Computed values

monoclinic GaZnAgSe3 (space group Cm) was studied in HSE06, where its computed band gap equals 1.1 eV. rhombohedral CaGeF6 (space group R-3) was studied in HSE06, where its computed band gap equals 9.0 eV. tetragonal ordered AgCd0.25Zn1.75InTe4 (space group I-4) was studied in HSEsol, where its computed band gap equals 1.5 eV. Experiment gives Ca2Si (Pnma) a band gap of 0.9 eV (298 K). orthorhombic dicalcium silicide was studied in HSE06, where its computed band gap equals 0.7 eV. cubic SnCoNb (space group F-43m) was studied in HSE06, where its computed band gap equals 1.4 eV. tetragonal Ga3BiTe2 (space group I4/mmm) was studied in r²SCAN+rVV10, where its computed band gap equals 0.0 eV. In experiments on AgCd2GaS4 (Pmn21), the optical gap is 2.15 eV (orthorhombic, 300 K). AgCd2GaS4 (space group Pmn21) was studied in DD-r²SCANH with spin-orbit coupling, where its computed band gap equals 2.7 eV. Within r²SCANh, monoclinic Nb12Bi3LuO36 (space group Cm) is found to have a computed band gap of 3.5 eV.